Simulation summary

Q: What does r2SCAN meta-GGA give for Ra2BaTeO6 in C2/m?
A: The formation energy from the elements is -2.4 eV/atom.

Task: estimate the r²SCAN+rVV10 result for Sr2ZrCl8 in P2_1/c.
Answer: formation energy from the elements -2.6 eV/atom

Q: What does r²SCAN+rVV10 give for Eu2(PO4)Cl in R3m?
A: The formation energy from the elements is -3.0 eV/atom.

Q: What does r2SCAN meta-GGA give for Lu2HfRe5Al in R-3m?
A: The formation energy from the elements is -0.4 eV/atom.

Q: What does r2SCAN meta-GGA give for Th3Co3Sb4 in I-43d?
A: The formation energy from the elements is -0.7 eV/atom.

Q: What does r2SCAN meta-GGA give for Ni2TiO4 in Cmmm?
A: The formation energy from the elements is -2.0 eV/atom.

Task: estimate the r²SCAN+rVV10 result for Sr2GeAs2 in P2_1/c.
Answer: formation energy from the elements -1.1 eV/atom

Task: estimate the r²SCAN+rVV10 result for KZrTe2 in R3m.
Answer: formation energy from the elements -1.2 eV/atom

Q: What does r2SCAN meta-GGA give for Fe3CuBe2Si2 in P-4m2?
A: The formation energy from the elements is -0.2 eV/atom.

Q: What does DFT (PBE) give for BeCN2 in I-4m2?
A: The formation energy from the elements is -0.4 eV/atom.

Task: estimate the r2SCAN meta-GGA result for Ta3N2 in P6_3/mcm.
Answer: formation energy from the elements -0.9 eV/atom

Task: estimate the r2SCAN meta-GGA result for LuHf2CN in P3m1.
Answer: formation energy from the elements -1.1 eV/atom

Task: estimate the r2SCAN meta-GGA result for CaCo4As3 in P4/mmm.
Answer: formation energy from the elements -0.3 eV/atom

Task: estimate the r2SCAN meta-GGA result for LiSmO2 in Pnma.
Answer: formation energy from the elements -3.1 eV/atom

Q: What does r²SCAN+U give for pseudobrookite CoTi2O5?
A: The formation energy from the elements is -2.8 eV/atom.

Q: What does r²SCAN+U give for Cu2Ni2CoO5 in C2/m?
A: The formation energy from the elements is -1.0 eV/atom.

Q: What does r²SCAN+rVV10 give for RbNaPb2S3 in Cc?
A: The formation energy from the elements is -0.9 eV/atom.

Task: estimate the r²SCAN+rVV10 result for K2NaSb in P4/nmm.
Answer: formation energy from the elements -0.6 eV/atom

Task: estimate the r²SCAN+rVV10 result for NaTl3Be2F8 in P-3m1.
Answer: formation energy from the elements -2.8 eV/atom

Task: estimate the r2SCAN meta-GGA result for UAsTe in I4/mmm.
Answer: formation energy from the elements -1.0 eV/atom

Q: What does DFT (PBE) give for Ta4Os2B3 in Cmcm?
A: The formation energy from the elements is -0.6 eV/atom.

Q: What does r²SCAN+U give for Mn2VO4 in P4_1?
A: The formation energy from the elements is -2.2 eV/atom.

Q: What does r²SCANh give for NaLi2AlP2 in I-42d?
A: The formation energy from the elements is -0.8 eV/atom.

Q: What does r2SCAN meta-GGA give for LiAg3F6 in R-3?
A: The formation energy from the elements is -1.6 eV/atom.

Q: What does DFT (PBE) give for BaH2 in Pnma?
A: The formation energy from the elements is -0.5 eV/atom.
Experimentally, it has a formation enthalpy of -0.591 eV/atom (distorted PbCl2 type).

Q: What does HSEsol give for Ba2CdAs2 in Cmc2_1?
A: The formation energy from the elements is -1.1 eV/atom.

Task: estimate the HSE06+D3 result for Ba2Sn2TeSe3 in Pc.
Answer: formation energy from the elements -1.4 eV/atom

Q: What does HSE06 hybrid DFT give for CsFe2F6 in Imma?
A: The formation energy from the elements is -2.8 eV/atom.

Q: What does DFT (PBE) give for gamma-Ni2SiO4?
A: The formation energy from the elements is -1.5 eV/atom.
Experiment gives it a formation enthalpy of -328 kcal/mol (spinel, 298 K).

Task: estimate the r²SCAN+U result for tetragonal CuFe2O4 in I41/amd.
Answer: formation energy from the elements -1.4 eV/atom
In experiments on CuFe2O4 (phase not stated), the formation enthalpy is -230.69 kcal/mol, or -1.4291 eV/atom (single crystal, 298 K).

Q: What does r2SCAN meta-GGA give for Sc3BeC4 in Immm?
A: The formation energy from the elements is -0.5 eV/atom.

Q: What does r²SCAN+U give for MgNiCl4 in R-3m?
A: The formation energy from the elements is -1.6 eV/atom.